crystal  system  theory  remark  result
bare TiN(100)  reaction PhNMe2 → C8H10N* + H* (by C-H scission, with the H going to the surface's N; PhNMe2 = N,N-dimethylaniline), 1.16 nm² cell  r2SCAN+rVV10  -  length of the new H-N bond in the product 1.03 Å
otherwise clean AlN(11-20)  reaction OH* → O* + H* (decomposition of an adsorbed fragment; the group's H moves to a surface N atom that is three or more bonds from its site, and its O atom bonds to a surface Al atom that is two bonds from its site) at two bonded surface atoms (Al-OH and N-H), cell area 1.07 nm²  r2SCAN+rVV10  -  length of the new H-N bond in the product 1.03 Å; length of the new O-Al bond in the product 1.87 Å
amorphous Ta2O5 with 4.7 OH per nm²  reaction O-H* + Mo(NtBu)2(NMe2)2 → O-Mo(NtBu)(NHtBu)(NMe2)2* (Mo(NtBu)2(NMe2)2 = bis(tert-butylimido)bis(dimethylamido)molybdenum), 1.27 nm² cell  r2SCAN+rVV10  one patch of a glass that a learned potential made; the slab has a lower form  length of the new H-N bond in the product 1.02 Å; length of the new Mo-O bond in the product 2.18 Å
amorphous Si3N4 with 4.3 NH2 and 4.3 NH per 100 Å² of surface  reaction Hthd → thd* + H* (by O-H scission, opening one of the surface's Si-N bonds; Hthd = 2,2,6,6-tetramethyl-3,5-heptanedione (enol)), surface cell area 2.33 nm²  r2SCAN+rVV10  its edge-sharing tetrahedra may be unusually reactive; one patch of a glass that a learned potential made; the slab has a lower form  length of the new H-N bond in the product 1.00 Å; length of the new O-Si bond in the product 1.68 Å
GaN (11-20) surface, otherwise clean  reaction CH3* → CH2* + H* (decomposition of an adsorbed fragment; the group's H moves to a surface N atom that is three or more bonds from its site, and its C atom bonds to a surface Ga atom that is two bonds from its site) at two bonded surface atoms (Ga-CH3 and N-H), 1.14 nm² supercell  r2SCAN+rVV10  -  length of the new H-N bond in the product 1.02 Å; length of the new C-Ga bond in the product 2.08 Å
amorphous Si2N2O with 1.7 NH2, 3.4 OH and 3.4 NH per nm²  reaction BuSH → SBu* + H* (by S-H scission, opening one of the surface's Si-N bonds; BuSH = butanethiol), 1.18 nm² cell  r2SCAN+rVV10  its edge-sharing tetrahedra may be unusually reactive; one patch of a glass that a learned potential made; the slab has a lower form  length of the new H-N bond in the product 1.01 Å; length of the new S-Si bond in the product 2.13 Å
amorphous SiO2 with 4.1 OH per nm²  reaction O-H* + Ta(NtBu)(NMe2)3 → O-Ta(NHtBu)(NMe2)3* (Ta(NtBu)(NMe2)3 = (tert-butylimido)tris(dimethylamido)tantalum), 1.45 nm² cell  r2SCAN+rVV10  one patch of a glass that a learned potential made; the reference surface relaxed to a lower form; the slab has a lower form  length of the new H-N bond in the product 1.01 Å; length of the new Ta-O bond in the product 2.17 Å